Calculated properties

[HSE06 ΔSCF on r²SCAN geometries] wurtzite GaN, Sn-Ca pair (Sn_{Ga}–Ca_{Ga}), charge 0, atom: N with 2 Ga at 1.91 Å, 1 Sn at 2.00 Å and 1 Ca at 2.26 Å, 2.0 Å from the defect (remark: such values missed their lab check): ΔBE(N 1s) vs. defect-free bulk = -0.34 eV
[PBEsol ΔSCF on r²SCAN+rVV10 geometries] H/Si0.5Ge0.5(100)-(2×1) with two H per dimer, one on each atom, N atom (in C6H18N3Sn; bonded to 2 C and Sn; one of 3 alike) of the adsorbed product of the step Si-H* + Sn(NMe2)4 → Si-Sn(NMe2)3* + HNMe2, 0.82 nm⁻² coverage (remark: not checked against measurements; one random arrangement of the alloy; the product may have lower forms): N 1s core-level shift relative to N bonded to 2 C and Sn in gas-phase Sn(NMe2)4 = -1.36 eV
[PBEsol ΔSCF on r²SCAN+rVV10 geometries] hydroxyl-terminated monoclinic HfO2 (-111) (terminal OH: 2.3 nm⁻², bridging OH: 2.3 nm⁻², H2O: 2.3 nm⁻²), N atom (bonded to 2 C and Hf; N-C 1.44 to 1.46 Å, N-Hf 2.04 Å) of intact adsorbed Hf(NMe2)4, 0.76 nm⁻² coverage (remark: not checked against measurements; at best metastable, as a reacted form is lower; a bond of the surface opens): N 1s XPS chemical shift vs. N bonded to 2 C and one Hf in gaseous tetrakis(dimethylamido)hafnium = -0.60 eV
[PBEsol ΔSCF on r²SCAN+rVV10 geometries] bare β-Si3N4 (0001) surface, N atom (in C8H21N2Si; bonded to 2 C and Si) of reacted SiH2(NEt2)2 (split into C8H21N2Si (on N and Si) and H (on Si)), 0.67 nm⁻² coverage (remark: not checked against measurements; the surface is metastable, as it has a lower form; other products may be lower): core-level N 1s binding-energy shift relative to N bonded to 2 C and Si in gaseous SiH2(NEt2)2 = 1.01 eV